First-principles data

| Crystal | Space group | Case | Theory | Remark | Result |
|---|---|---|---|---|---|
| orthorhombic Cu2ZnSiS4 | Pmn21, orthorhombic | substitutional I on the S site (IS) (site 1 of 3), dopant: I, 6.25% | LDA | doubtful: the k-mesh, or the interpolation on it, may be too coarse | net spin magnetisation per cell 0.926 μ_B; largest on-site spin moment 0.423 μ_B |
| monoclinic CdZn5O6 | Cm, monoclinic | neutral vacancy on the Zn sublattice (VZn) (site 2 of 5), 24-atom supercell | PBEsol | doubtful: the moment doesn't fit the electron count, so bands are partly filled on this k-mesh | net spin magnetisation per cell 1.681 μ_B; largest on-site spin moment 0.298 μ_B |
| monoclinic Na2AcYS4 | P2/m, monoclinic | substitutional P on the S site (PS) (next to 2 Ac, 3 Na and 1 Y), 1 out of 16 | PBEsol | - | net spin magnetisation per cell 1 μ_B |
| monoclinic RbGaCr2O8 | C2/m, monoclinic | substitutional Nb on the Cr site (NbCr), 1 out of 6 | PBEsol | - | net spin magnetisation per cell 1 μ_B; largest on-site spin moment 0.206 μ_B |